First-principles data

[r2SCAN+D3(BJ)] Cu2InO4Sc (P-3m1), (11-20) surface plane, film thickness 8.1 Å: surface energy per unit area = 1.33 J/m²
[GGA-PBEsol] FeSi-type ruthenium monosilicide, (001) surface plane, film thickness 9.4 Å: surface energy per unit area = 2.42 J/m²
[GGA-PBEsol] Pt2Si3 (P63/mmc), (0001) surface plane, film thickness 6.0 Å: surface energy per unit area = 1.34 J/m²
[GGA-PBE] NiAs-type nickel bismuthide, (10-10) surface plane, film thickness 3.6 Å (remark: doubtful: it includes the strain energy of another functional's geometry): surface energy per unit area = 0.56 J/m²
[GGA-PBEsol] orthorhombic platinum monogermanide, (100) surface plane, film thickness 5.7 Å: surface energy per unit area = 1.52 J/m²
[LDA (VWN)] hexagonal close-packed zinc metal, (10-10) surface plane, film thickness 11.3 Å (remark: doubtful: it includes the strain energy of another functional's geometry): surface energy per unit area = 0.99 J/m² [expt.: Zn (P63/mmc): mean surface energy = 0.83 J/m² (solid at melting point)]
[GGA-PBE] orthorhombic platinum monosilicide, (010) surface plane, film thickness 7.2 Å (remark: doubtful: it includes the strain energy of another functional's geometry): surface energy per unit area = 1.44 J/m²
[PBE+D3] chalcopyrite cadmium tin diarsenide (I-42d), (110) surface plane, film thickness 6.5 Å (remark: doubtful: it includes the strain energy of another functional's geometry): surface energy per unit area = 0.67 J/m²
[SevenNet-0 (machine-learned potential)] Pt2GeSi (P21/m), (010) surface, 5.5 Å film: surface energy per unit area = 0.87 J/m²
[PBE+U] TiSiO4 (Cmmm), (010) surface, 6.2 Å film (remark: doubtful: it includes the strain energy of another functional's geometry): surface energy per unit area = 0.85 J/m²
[PET-OMAD-S (machine-learned potential)] C2MoSi (P63mc), (10-10) surface plane, film thickness 10.7 Å: surface energy per unit area = 1.72 J/m²
[PET-OMat-S (machine-learned potential)] dhcp metallic silver, (0001) surface plane, film thickness 16.3 Å: surface energy per unit area = 0.69 J/m² [expt.: Ag (Fm-3m): mean surface energy = 1.14 J/m²]